| formula | system | functional | remark | length of the new O-H bond in the product [Å] |
|---|---|---|---|---|
| amorphous SiO₂ surface with a coverage of 4.1 OH/nm² | etch step (*O)Si(OH)3 + HCOOH(g) → *OH + Si(OCHO)(OH)3(g) (HCOOH breaking the last Si-O back bond; once the site has reacted with 2 H2O), Si center with Si-O distances of 1.61, 1.61, 1.63 and 1.65 Å before reaction, 1.63 Å bond cleaved, 1.45 nm² simulation cell | r2SCAN+rVV10 | one patch of a glass that a learned potential made; one site of one small amorphous model; the surface is metastable, as it has a lower form | 0.98 |